Q: What does r²SCAN give for the (110) surface of Zr₂FeIn (No. 123) (6.7-Å-thick slab) (remark: doubtful)?
A: The surface energy is 1.53 J m⁻².

Task: estimate the optB86b-vdW result for a neutral v_Cu center in LaCu₄In (No. 216) (24-site supercell, all Δμ = 0 relative to the elemental phases) (remark: doubtful: it includes the strain energy of another functional's geometry).
Answer: defect formation energy 0.96 eV

Task: estimate the r²SCAN result for Sc₆IrAs₂ (No. 189).
Answer: calculated band gap 0.00 eV

Q: What does HSE06 give for an Ag_Cu center (site 1 of 2) in permingeatite (Cu₃SbSe₄) (1 of 12 replaced)?
A: The DOS within ~0.4 eV of E_F is 0.114 states/eV per atom.